Computed values

When the band of the O-H stretch of hydrogen-bonded OH bonded to Si (one mode per cell) at the reacting site after the step O-H* + (O)2Hf(NEtMe)2* → (O)3Hf(NEtMe)* + HNEtMe (earlier: Hf(NEtMe)4 binds at O-H and loses NEtMe as HNEtMe, then the grafted group loses NEtMe as HNEtMe to another O-H) on OH-terminated amorphous SiO2 (4.1 OH nm⁻²) (cell covering 1.5 square nanometres) is calculated with rev-vdW-DF2 (remark: not checked against measurements; one small patch, and a learned potential made the glass; the product may have lower forms), the absolute IR intensity A per cell (E-field perpendicular to the surface) is 9.4 km/mol.